Calculated properties

At the DFT-HSE06 level, tetragonal ordered Sn₀.₂₅Si₀.₂₅Ge₀.₅ [P4̄m2] shows a calculated band gap E_g of 0.56 eV.
At the PBE+D3 level, monoclinic Cs₂BiSbO₄ [C2] (C2 configuration, 33% heteroatomic pairs) shows a calculated band gap E_g of 2.16 eV.
At the HSE03 level, monoclinic CuCrO₂ (copper(I) chromite) [C2/m] shows a calculated band gap E_g of 2.93 eV. Measurements on CuCrO2 (R-3m) find a band gap of 3.2 eV.
At the RPBE level, monoclinic Ni₃Cu₃Sn₂ [Pm] (+1.5% strain along the [001] axis, no transverse cell relaxation) shows a calculated band gap E_g of 0.00 eV.
According to DFT-PBE, monoclinic ordered Mg₀.₃₇₅Zn₀.₂₅Cd₀.₃₇₅Te [Pm] has a calculated band gap E_g of 1.11 eV.
According to LAK, tetragonal Pb₃Ti₂O₇ [I4/mmm] has a calculated band gap E_g of 2.07 eV.
At the vdW-DF-C09 level, ScBi2AlO6 [R3] shows a calculated band gap E_g of 1.71 eV.
At the DFT-PBEsol level, NbW2Si6 [C222] (+3% uniaxial strain along [100], other dimensions held) shows a calculated band gap E_g of 0.00 eV.
According to DFT-PBEsol, orthorhombic MgPbZr₂S₆ [Pmm2] (-1% biaxial strain parallel to (100)) (remark: doubtful: the cells may differ in a second way, such as a distortion that only some of them made, so their differences needn't come from the stated change) has a calculated band gap E_g of 1.35 eV.
At the DFT-r2SCAN level, hexagonal Ba₂H₃NO₆ [P6̄2m] shows a calculated band gap E_g of 3.05 eV.
According to DFT-r2SCAN, InN (indium mononitride) (remark: doubtful: so small a gap may close between the k-points) has a calculated band gap E_g of 0.07 eV. In experiments on it, the band gap is 0.7 eV (300 K, direct).
According to DFT-PBE, tetragonal TaNb₂VO₁₀ [P4̄] (-3.6% biaxial strain parallel to (001)) has a calculated band gap E_g of 2.39 eV.
At the HSE06@PBE level, cubic ordered Sn₀.₂₅Si₀.₇₅C [P4̄3m] (-3.6% strain along the [111] axis, no transverse cell relaxation) shows a calculated band gap E_g of 2.31 eV.
At the DFT-r2SCAN level, orthorhombic Pd₃Nb₂Se₈ [Pbam] ((001) plane strained biaxially by +2%, remaining dimensions unchanged) shows a calculated band gap E_g of 0.75 eV.
At the GW (G0W0 from PBE) level, CuAu-ordered Ga₀.₅Al₀.₅N [P4̄m2] shows a calculated band gap E_g of 4.08 eV.
According to DFT-PBE, hexagonal ordered W₀.₅Mo₀.₅N [P6̄m2] (+3.6% [112̄0]/[0001] shear strain) has a calculated band gap E_g of 0.00 eV.
At the GW (G0W0 from PBE) level, cubic PbTiO₃ (lead(II) titanate) [Pm3̄m] (at the lattice parameters of PbZrO₃) shows a calculated band gap E_g of 2.38 eV.
According to HSE06@PBE, trigonal ordered WS₁.₅Se₀.₅ [P3m1] (+3% strain along the [112̄0] axis, no transverse cell relaxation) has a calculated band gap E_g of 1.25 eV.
According to DFT-HSE06, orthorhombic ordered Hf₀.₂₅Ti₀.₇₅O₂ [Immm] (+2.25% biaxial strain parallel to (001)) has a calculated band gap E_g of 3.39 eV.
At the LDA (VWN) level, cubic Ti₇Nb [Im3̄m] shows a calculated band gap E_g of 0.00 eV.
At the PW91 level, cubic LaPt₄In [F4̄3m] shows a calculated band gap E_g of 0.00 eV.
According to HSE06@PBE, triclinic ordered Sn₀.₂₅Ge₀.₂₅Si₀.₅O₂ [P1] (-3% biaxial strain parallel to (001)) has a calculated band gap E_g of 5.06 eV.
According to mBJ, monoclinic Ge₆SSe₂Te₃ [C2/m] (at 6 GPa) (remark: doubtful: so small a gap may close between the k-points) has a calculated band gap E_g of 0.06 eV.
At the DFT-PBEsol level, monoclinic RuNiSi₂ [P2₁] ([001] axis strained uniaxially by -1%) shows a calculated band gap E_g of 0.00 eV.
According to PBE+D3(BJ), monoclinic ordered ReS₁.₅Se₀.₅ [Pm] (at the lattice parameters of W₂S₃Se) has a calculated band gap E_g of 0.00 eV.
According to r2SCANh, orthorhombic ordered Hf₀.₅Zr₀.₂₅Ti₀.₂₅O₂ [Pmm2] (+2% biaxial strain parallel to (001)) has a calculated band gap E_g of 4.55 eV.
At the DFT-r2SCAN level, orthorhombic ordered Hf₀.₄Zr₀.₂Ti₀.₄N [Imm2] (+0.8% biaxial strain parallel to (100)) shows a calculated band gap E_g of 0.00 eV.
At the DFT-PBE level, defect chalcopyrite CdGa2Te4 [I-4] shows a calculated band gap E_g of 1.03 eV.
At the GW (G0W0 from PBE) level, BaSrHfTiO6 [Pmmm] shows a calculated band gap E_g of 3.97 eV.
At the GW (G0W0 from PBE) level, wurtzite BeO [P63mc] shows a calculated band gap E_g of 10.37 eV. In experiments on it, the band gap is 10.5 eV (300 K, average over anisotropy).
According to PBE0, monoclinic Na₂ZnHfO₄ [C2/m] (+3.6% [010]/[100] shear strain) has a calculated band gap E_g of 5.40 eV.
According to HSE06@PBE, a sheet of SnBiSbSe4 has a calculated band gap E_g of 0.72 eV.